Computed values

compound; space group; case; theory; result
sodium tetraiodoindate; P2_1/c; (10-3) facet, outermost layer Na0.5I (out of NaInI4), subsurface Na0.5InI3 (out of NaInI4) and NaInI4; r2SCAN+rVV10; Δz of surface Na (positive away from the slab center) -0.31 angstrom
NaGdSe2; R-3m; (10-14) facet, outermost layer NaGdSe2, subsurface NaGdSe2; r2SCAN+rVV10; "Δz of surface Se (positive away from the slab center) 0.04 angstrom; Δz of surface Gd (positive away from the slab center) -0.17 angstrom; Δz of surface Na (positive away from the slab center) 0.00 angstrom"
barium tellurite; P2_1/m; (010) facet, outermost layer O, subsurface BaTeO; DFT (r2SCAN); Δz of surface O (positive away from the slab center) -0.33 angstrom
Sc2Hf3N4; P-3m1; (10-10) facet, outermost layer ScHfN, subsurface HfN2; DFT (r2SCAN); "Δz of surface Sc (positive away from the slab center) -0.20 angstrom; Δz of surface Hf (positive away from the slab center) -0.15 angstrom; Δz of surface N (positive away from the slab center) -0.26 angstrom"
Pr3InO; Pm-3m; (110) facet, outermost layer a half-occupied layer of Pr, subsurface PrInO; DFT (r2SCAN); Δz of surface Pr (positive away from the slab center) -0.13 angstrom
Ba3TaO6; C2/m; (111) facet, outermost layer O, subsurface O, O and Ba; DFT (r2SCAN); Δz of surface O (positive away from the slab center) -0.49 angstrom
CaBi2RhO6; P2_1/c; (010) facet, outermost layer a half-occupied layer of O, subsurface O, BiO, CaRh, BiO, O and 2 O; DFT (r2SCAN); Δz of surface O (positive away from the slab center) -0.23 angstrom
Nd3Si2S8Br; C2/c; (001) facet, outermost layer Si, subsurface S; DFT (r2SCAN); Δz of surface Si (positive away from the slab center) -0.33 angstrom
NiAs-type chromium monoantimonide; -; (0001) facet, outermost layer a half-occupied layer of Cr, subsurface Sb; DFT (r2SCAN); Δz of surface Cr (positive away from the slab center) -0.20 angstrom
zinc carbodiimide; I-42d; (310) facet, outermost layer Zn, subsurface N; DFT (r2SCAN); Δz of surface Zn (positive away from the slab center) -0.69 angstrom
barium thiocyanate; C2/c; (001) facet, outermost layer N, subsurface C; DFT (r2SCAN); Δz of surface N (positive away from the slab center) -0.25 angstrom
Ir3Se8; R-3; (11-20) facet, outermost layer a half-occupied layer of IrSe2, subsurface Se; DFT (r2SCAN); "Δz of surface Se (positive away from the slab center) -0.08 angstrom; Δz of surface Ir (positive away from the slab center) -0.48 angstrom"
YAlSi2; P-3m1; (10-11) facet, outermost layer Si, subsurface Al; DFT (r2SCAN); Δz of surface Si (positive away from the slab center) -0.19 angstrom
ordered W0.5Mo0.5Se2; P-3m1; (0001) facet, outermost layer Se, subsurface W, Se, Se and Mo; r2SCAN+rVV10; Δz of surface Se (positive away from the slab center) 0.00 angstrom
CaZnSn; P6_3mc; (10-10) facet, outermost layer a half-occupied layer of Ca, subsurface ZnSn; DFT (r2SCAN); Δz of surface Ca (positive away from the slab center) -0.24 angstrom
Ag4Bi2O5; Pnna; (100) facet, outermost layer O, subsurface Ag; DFT (r2SCAN); Δz of surface O (positive away from the slab center) -0.01 angstrom
ZrNi4In; F-43m; (100) facet, outermost layer a half-occupied layer of Zr, subsurface 2 Ni; DFT (r2SCAN); Δz of surface Zr (positive away from the slab center) -0.46 angstrom
Y2Mn2Si2C; C2/m; (20-1) surface, ending in half a plane of C over Y; DFT (r2SCAN); Δz of surface C (positive away from the slab center) -0.44 angstrom
sodium iron double molybdate; C2/c; (10-2) facet, outermost layer O, subsurface O; r2SCAN+U; Δz of surface O (positive away from the slab center) -0.28 angstrom
BaIr2O6; P-31m; (0001) facet, outermost layer a half-occupied layer of Ba, subsurface 3 O; DFT (r2SCAN); Δz of surface Ba (positive away from the slab center) -0.48 angstrom
BiMnS2Cl; Pnma; (101) facet, outermost layer Cl, subsurface S; DFT (r2SCAN); Δz of surface Cl (positive away from the slab center) -0.07 angstrom
Co3InSnS2; R-3m; (01-15) surface, ending in half a plane of CoSn over S; DFT (r2SCAN); "Δz of surface Sn (positive away from the slab center) -0.17 angstrom; Δz of surface Co (positive away from the slab center) -0.25 angstrom"
Hf2N2S; P-3m1; (0001) facet, outermost layer a half-occupied layer of S, subsurface Hf; DFT (r2SCAN); Δz of surface S (positive away from the slab center) -0.19 angstrom
InGaVF6; P312; (11-20) surface, ending in F over F, F and InGaV; r2SCAN+U; Δz of surface F (positive away from the slab center) -0.24 angstrom